Calculated properties

compound & symmetry & theory & E above hull [meV atom⁻¹] & energy of cohesion [eV per atom] & volumetric mass density [g/cm3] & formation energy with SOC [eV per atom] \\
\hline
potassium lead sulfide K2Pb2S3 & I213 & r²SCAN+rVV10 & 44 & 3.42 & 4.69 & -0.899 \\